Simulation summary

At the HSE06 with spin–orbit coupling level, p-type transport in YCu<sub>2</sub>ScO<sub>4</sub> (space group P-3m1, trigonal) shows a maximum PF/τ at 300 K of 33 ×10¹⁰ W/(m K² s), a maximum PF/τ at 600 K of 63 ×10¹⁰ W/(m K² s) and a maximum PF/τ at 900 K of 83 ×10¹⁰ W/(m K² s). At the r²SCAN with spin–orbit coupling level, electron transport in Tl<sub>2</sub>AlF<sub>5</sub> (space group Cmcm, orthorhombic) shows a maximum PF/τ at 300 K of 6.1 ×10¹⁰ W/(m K² s), a maximum PF/τ at 600 K of 20 ×10¹⁰ W/(m K² s) and a maximum PF/τ at 900 K of 34 ×10¹⁰ W/(m K² s). According to PBEsol with spin–orbit coupling, LaPtGa6 (space group P4/mmm) has a plasma frequency ω<sub>p</sub> of 4.4 eV, an rms Fermi velocity of 0.66 ×10⁶ m/s, a DOS at E<sub>F</sub> summed over both spin channels of 0.31 per eV per atom, an electron-phonon coupling parameter λ<sub>ep</sub> of 0.44, a transport electron-phonon coupling constant of 0.43 and a λ<sub>tr</sub>-weighted median phonon energy of 11 meV. At the r²SCAN+rVV10 and r²SCAN level, Rb2Se2 (space group P-62m) shows a peak center of the strongest Raman line of 257 1/cm, an area percentage of the strongest Raman peak of 69, a scattering efficiency of the most intense Raman band of 820 ×10⁻⁹ per cm per sr, a summed Raman efficiency ΣS_i (all peaks) of 1200 ×10⁻⁹ per cm per sr and an average electronic dielectric constant of 3.29.